When Au4Cu5Sn3 (space group P3m1) is calculated with r²SCAN, the near-Fermi-level density of states (DOS, window half-width ≈ 0.4 eV) is 0.240 states/eV per atom. When Cr3Se4 (space group C2/m) (magnetic ordering: ferromagnetic) is calculated with LDA, the near-Fermi-level density of states (DOS, window half-width ≈ 0.4 eV) is 0.602 states/eV per atom, the spin polarization ratio near the Fermi energy is 25.29 % and the highest spin magnetic moment among all atomic sites is 2.788 μB. Experimentally, Cr3Se4 (C2/m) has an ordered moment of 4 μB (for Cr, 4.2 K, Cr I site). We ran PBEsol on TiCrN2 (space group P4/mmm) and found that its near-Fermi-level density of states (DOS, window half-width ≈ 0.4 eV) is 0.474 states/eV per atom, its spin polarization ratio near the Fermi energy is 17.27 % and its highest spin magnetic moment among all atomic sites is 2.032 μB. We ran PBEsol on Ta2NbN3 (space group Pmm2) (+1% [010] uniaxial strain) and found that its near-Fermi-level density of states (DOS, window half-width ≈ 0.4 eV) is 0.117 states/eV per atom, its ΔE vs. the undeformed cell is 1.439 meV/atom and its σ (uniaxial, tension positive) is 4.401 GPa. We ran PBE on HfWVC3 (space group P-3m1) (P = 10 GPa) and found that its near-Fermi-level density of states (DOS, window half-width ≈ 0.4 eV) is 0.420 states/eV per atom. When ordered Zr0.25Ti0.75Si (space group Pm) (+3% isotropic strain within the (100) plane) is calculated with SCAN, the near-Fermi-level density of states (DOS, window half-width ≈ 0.4 eV) is 0.376 states/eV per atom. When rhombohedral Sb is calculated with TPSS (remark: doubtful: the k-mesh, or the interpolation on it, may be too coarse), the near-Fermi-level density of states (DOS, window half-width ≈ 0.4 eV) is 0.188 states/eV per atom. When W6C5 (space group C2/m) is calculated with LDA, the near-Fermi-level density of states (DOS, window half-width ≈ 0.4 eV) is 0.340 states/eV per atom. We ran LDA on Ga4GeTe7 (space group P-3m1) (in the Sc4GeTe7 lattice) and found that its near-Fermi-level density of states (DOS, window half-width ≈ 0.4 eV) is 0.441 states/eV per atom. When WMoTa2S8 (space group P3m1) (-1.5% isotropic strain within the (0001) plane) is calculated with r²SCAN, the near-Fermi-level density of states (DOS, window half-width ≈ 0.4 eV) is 0.303 states/eV per atom. When PdGe (space group Pnma) (on the lattice of NiGe) is calculated with RPBE, the near-Fermi-level density of states (DOS, window half-width ≈ 0.4 eV) is 0.240 states/eV per atom. When La11Ni4In9 (space group Cmmm) is calculated with vdW-DF-C09, the near-Fermi-level density of states (DOS, window half-width ≈ 0.4 eV) is 0.727 states/eV per atom. We ran LDA (VWN) on WTi3O8 (space group P2/m) (remark: doubtful) and found that its near-Fermi-level density of states (DOS, window half-width ≈ 0.4 eV) is 0.395 states/eV per atom. When TaTi3Se8 (space group P-3m1) ((0001) plane strained biaxially by +3.6%, remaining dimensions unchanged) is calculated with PBE, the near-Fermi-level density of states (DOS, window half-width ≈ 0.4 eV) is 0.398 states/eV per atom. We ran PBEsol+D3(BJ) on CuSeS (space group Pca21) and found that its near-Fermi-level density of states (DOS, window half-width ≈ 0.4 eV) is 0.563 states/eV per atom. We ran PBE on Zr4Co7Ge6 (space group Im-3m) (+1% [110] uniaxial strain) and found that its near-Fermi-level density of states (DOS, window half-width ≈ 0.4 eV) is 0.552 states/eV per atom, its ΔE vs. the undeformed cell is 1.108 meV/atom and its σ (uniaxial, tension positive) is 2.526 GPa. We ran PBEsol on W3Mo2Si10 (space group C2/m) (-0.5% uniaxial strain along [001]) and found that its near-Fermi-level density of states (DOS, window half-width ≈ 0.4 eV) is 0.123 states/eV per atom, its ΔE vs. the undeformed cell is 0.468 meV/atom and its σ (uniaxial, tension positive) is -2.127 GPa. When SnReS3Se (space group P3m1) is calculated with LDA, the near-Fermi-level density of states (DOS, window half-width ≈ 0.4 eV) is 0.433 states/eV per atom. When Fe3CoNi8 (space group P2/m) is calculated with PBEsol, the near-Fermi-level density of states (DOS, window half-width ≈ 0.4 eV) is 0.799 states/eV per atom, the spin polarization ratio near the Fermi energy is -50.09 % and the highest spin magnetic moment among all atomic sites is 2.776 μB. We ran PBE on Nb2ZrN3 (space group P2/m) and found that its near-Fermi-level density of states (DOS, window half-width ≈ 0.4 eV) is 0.427 states/eV per atom. When La2Zn17 (space group R-3m) (+2.25% [1-100] uniaxial strain, lateral dimensions fixed) is calculated with PBE, the near-Fermi-level density of states (DOS, window half-width ≈ 0.4 eV) is 0.283 states/eV per atom, the ΔE vs. the undeformed cell is 3.156 meV/atom and the σ (uniaxial, tension positive) is 2.980 GPa. When Au3Cu5Sb8 (space group P-3m1) (-2% isotropic strain within the (0001) plane) is calculated with PBEsol, the near-Fermi-level density of states (DOS, window half-width ≈ 0.4 eV) is 0.425 states/eV per atom, the ΔE vs. the undeformed cell is 7.439 meV/atom and the average in-plane stress (tensile positive) is -2.929 GPa. We ran PBEsol on ZrNbMoN3 (space group P21/m) (-1% [001] uniaxial strain) and found that its near-Fermi-level density of states (DOS, window half-width ≈ 0.4 eV) is 0.209 states/eV per atom, its ΔE vs. the undeformed cell is 1.648 meV/atom and its σ (uniaxial, tension positive) is -4.816 GPa. When ZrV3O8 (space group C2/m) (-3% [010] uniaxial strain, lateral dimensions fixed) is calculated with PBE, the near-Fermi-level density of states (DOS, window half-width ≈ 0.4 eV) is 0.499 states/eV per atom, the spin polarization ratio near the Fermi energy is 94.28 %, the highest spin magnetic moment among all atomic sites is 1.017 μB, the ΔE vs. the undeformed cell is 11.33 meV/atom and the σ (uniaxial, tension positive) is -12.21 GPa.